* RuAl in Pm-3m, surface step with line direction [1-11] on the (110) plane, unreconstructed, one layer high, from the vicinal (5 4 -1) surface with terraces 10.9 Å wide: DFT-PBEsol (remark: the same calculation in r2SCAN+rVV10 missed its lab check) step formation energy per period 818 meV, step formation energy per length 158.6 meV/Å
* NiAl in Pm-3m, surface step with line direction [1-10] on the (110) plane, unreconstructed, one layer high, from the vicinal (5 5 -1) surface with terraces 14.3 Å wide, second lowest-energy edge termination in PBEsol at midway chemical potentials, whose least coordinated atom is Ni with 7 neighbours, with 0.5 fewer Al atoms per period than the crystal and its terraces would have: DFT-PBEsol (remark: the same calculation in r2SCAN+rVV10 missed its lab check) step formation energy per period (chemical potentials midway between the pure elements' limits) 896 meV, step formation energy per length (chemical potentials midway between the pure elements' limits) 221.3 meV/Å, step formation energy per period (Ni-rich, at pure Ni's chemical potential) 556 meV, step formation energy per period (Al-rich, at pure Al's chemical potential) 1236 meV
* Cu in Fm-3m, A step (close-packed, with a square microfacet) on the (111) surface, unreconstructed, one layer high, from the vicinal (223) surface with terraces 10.2 Å wide: r2SCAN+rVV10 on rescaled PBEsol geometries (remark: this method missed its lab check) step formation energy per period 320 meV, step formation energy per length 126.7 meV/Å